Calculated properties

Calculations on Al(CH₃CH(CH₂)CH₃)F₂ on the Al-terminated γ-TiAl(110) surface with detailed balance with unit sticking on RPBE//rev-vdW-DF2 (remark: the same calculation in rev-vdW-DF2 missed its lab check on binding energies) yield a log10 of the desorption rate constant in s⁻¹ at 200 °C of 6.3, a log10 of the desorption rate constant in s⁻¹ at 300 °C of 8.3 and a log10 of the desorption rate constant in s⁻¹ at 400 °C of 9.7.

Calculations on AlH₃ on the (110) surface of tungsten with detailed balance with unit sticking on rev-vdW-DF2 (remark: this method missed its lab check on binding energies) yield a log10 of the desorption rate constant in s⁻¹ at 200 °C of -20.2, a log10 of the desorption rate constant in s⁻¹ at 300 °C of -14.0 and a log10 of the desorption rate constant in s⁻¹ at 400 °C of -9.6.

Calculations on AlCpCl2 adsorbed on Al/Co-terminated CoAl(110) with detailed balance with unit sticking on r2SCAN+rVV10//rev-vdW-DF2 (remark: the same calculation in rev-vdW-DF2 missed its lab check on binding energies; the slab's lower magnetic state isn't used) yield a log10 of the desorption rate constant in s⁻¹ at 200 °C of -19.5, a log10 of the desorption rate constant in s⁻¹ at 300 °C of -12.8 and a log10 of the desorption rate constant in s⁻¹ at 400 °C of -8.1.

Calculations on CH3C(CH2)OH adsorbed on Mo(110) with detailed balance with unit sticking on r2SCAN+rVV10//rev-vdW-DF2 (remark: the same calculation in rev-vdW-DF2 missed its lab check on binding energies) yield a log10 of the desorption rate constant in s⁻¹ at 200 °C of -4.5, a log10 of the desorption rate constant in s⁻¹ at 300 °C of -0.5 and a log10 of the desorption rate constant in s⁻¹ at 400 °C of 2.2.

Calculations on ZnCl₂ on the (111) surface of iridium with detailed balance with unit sticking on rev-vdW-DF2 (remark: this method missed its lab check on binding energies) yield a log10 of the desorption rate constant in s⁻¹ at 200 °C of -2.3, a log10 of the desorption rate constant in s⁻¹ at 300 °C of 0.8 and a log10 of the desorption rate constant in s⁻¹ at 400 °C of 2.9.

With detailed balance with unit sticking on rev-vdW-DF2, we obtain for dmbd adsorbed on Ru(10-11) (dmbd: 2,3-dimethylbutadiene) (remark: this method missed its lab check on binding energies) a log10 of the desorption rate constant in s⁻¹ at 200 °C of -10.8, a log10 of the desorption rate constant in s⁻¹ at 300 °C of -5.7 and a log10 of the desorption rate constant in s⁻¹ at 400 °C of -2.1.

With detailed balance with unit sticking on rev-vdW-DF2, we obtain for Al(C2H5)2Cp adsorbed on Al-terminated θ-CuAl2(001) (remark: this method missed its lab check on binding energies) a log10 of the desorption rate constant in s⁻¹ at 200 °C of 8.0, a log10 of the desorption rate constant in s⁻¹ at 300 °C of 10.1 and a log10 of the desorption rate constant in s⁻¹ at 400 °C of 11.6.

Calculations on adsorbed N₂ on Al-terminated Al₃Ti(110) with detailed balance with unit sticking on r2SCAN+rVV10//rev-vdW-DF2 (remark: the same calculation in rev-vdW-DF2 missed its lab check on binding energies) yield a log10 of the desorption rate constant in s⁻¹ at 200 °C of 9.8, a log10 of the desorption rate constant in s⁻¹ at 300 °C of 11.0 and a log10 of the desorption rate constant in s⁻¹ at 400 °C of 11.8.

Calculations on NH₃ on (010)-oriented NiSi with a mixed Ni/Si terminating layer (crystal axes chosen so that b < a < c) with detailed balance with unit sticking on rev-vdW-DF2 (remark: this method missed its lab check on binding energies) yield a log10 of the desorption rate constant in s⁻¹ at 200 °C of 5.1, a log10 of the desorption rate constant in s⁻¹ at 300 °C of 7.0 and a log10 of the desorption rate constant in s⁻¹ at 400 °C of 8.2.

Calculations on bromine adatom on the silicon-terminated Mo₅Si₃(110) surface with detailed balance with unit sticking on r2SCAN+rVV10//rev-vdW-DF2 (remark: the same calculation in rev-vdW-DF2 missed its lab check on binding energies) yield a log10 of the desorption rate constant in s⁻¹ at 200 °C of -23.2, a log10 of the desorption rate constant in s⁻¹ at 300 °C of -16.7 and a log10 of the desorption rate constant in s⁻¹ at 400 °C of -12.1.

With detailed balance with unit sticking on r2SCAN+rVV10//rev-vdW-DF2, we obtain for CH₂CCH₂ adsorbed on the Mo/N-terminated (001) surface of β-Mo₂N (remark: the same calculation in rev-vdW-DF2 missed its lab check on binding energies) a log10 of the desorption rate constant in s⁻¹ at 200 °C of -16.4, a log10 of the desorption rate constant in s⁻¹ at 300 °C of -10.4 and a log10 of the desorption rate constant in s⁻¹ at 400 °C of -6.2.

With detailed balance with unit sticking on r2SCAN+rVV10//rev-vdW-DF2, we obtain for Sc(acac)3 adsorbed on Al/Sc-terminated Al3Sc(111) (acac: acetylacetonate) (remark: the same calculation in rev-vdW-DF2 missed its lab check on binding energies) a log10 of the desorption rate constant in s⁻¹ at 200 °C of -10.8, a log10 of the desorption rate constant in s⁻¹ at 300 °C of -5.0 and a log10 of the desorption rate constant in s⁻¹ at 400 °C of -1.0.